Calculated properties

| Crystal | Case | Theory | Δ_rS(298 K, 1 bar) [J/(mol K)] | ΔZPVE from reactants to products [kJ/mol] |
|---|---|---|---|---|
| the gas-phase ligand exchange InHCl2 + BH3 → InH2Cl + BH2Cl | - | ωB97X-D3(BJ) | 10.2 | -0.8 |
| the gas-phase oxidative addition MoHCp(CO)2 + H2 → MoH3Cp(CO)2 | - | ωB97X-D3(BJ) | -124.6 | 14.8 |
| gas-phase abstraction by CH₃ from Pt(acetylacetonate)2, giving Pt(CH₃C(O)CHC(CH₂)O)(acetylacetonate) + CH₄ | acac: acetylacetonate | ωB97X-D3(BJ) | -0.8 | 4.7 |
| gas-phase formation of GeH(CH₃)₃ and AlH(CH₃)₂ from GeH₂(CH₃)₂ and Al(CH₃)₃ via ligand exchange | - | ωB97X-D3(BJ) | 0.1 | 0.0 |
| gas-phase formation of SiH(CH₂CH₃)₃ and Zn(C₂H₅)Cl from SiHCl(CH₂CH₃)₂ and Zn(C₂H₅)₂ via ligand exchange | - | ωB97X-D3(BJ) | -18.4 | 2.9 |
| the gas-phase protolysis Hf(CH3O)(NH2)3 + NH3 → Hf(NH2)4 + CH3OH | - | ωB97X-D3(BJ) | 11.9 | -0.4 |
| the gas-phase abstraction Rh(C2H4)2(acac) + O → Rh(CH3C(O)CHC(CH2)O)(C2H4)2 + OH | acac: acetylacetonate | ωB97X-D3(BJ) | 24.9 | -12.7 |
| gas-phase protolysis Ru(dmpd)2 + N2H4 → Ru(NH2NH)(dmpd) + Hdmpd | Hdmpd: 2,4-dimethyl-1,3-pentadiene, dmpd: 2,4-dimethylpentadienyl | ωB97X-D3(BJ) | 69.5 | -6.5 |